Calculated properties

Calculations on the reaction O-H* + O-VOCl2* → (O)2VOCl* + HCl (later ligand exchange; following O-H* + VOCl3 → O-VOCl2* + HCl; the grafted V is bonded to one O of the surface) on amorphous SiO2 surface with an OH density of 4.1 nm⁻² (surface supercell of 1.45 nm²) with HSE06-D3(BJ)//r2SCAN+rVV10 (remark: r2SCAN+rVV10 missed its lab check on barriers; one patch of a glass that a learned potential made) yield an E_a from the start of the path of 0.74 eV, an E_b,rev referenced to the adsorbed products of 0.32 eV and an energetic span δE, max(E_j − E_i) with state j after state i, desorption included of 0.75 eV.